ZrPd2 (I4/mmm): calculated and measured properties

Lattice constant c: calculated: GGA-PBEsol 8.609 Å; r²SCAN 8.683 Å | lab: 8.644 Å (MoSi2 type)
Lattice constant a: calculated: GGA-PBEsol 3.416 Å; r²SCAN 3.444 Å | lab: 3.41 Å (MoSi2 type); 3.4 Å (tI6); 3.426 Å (MoSi2 type)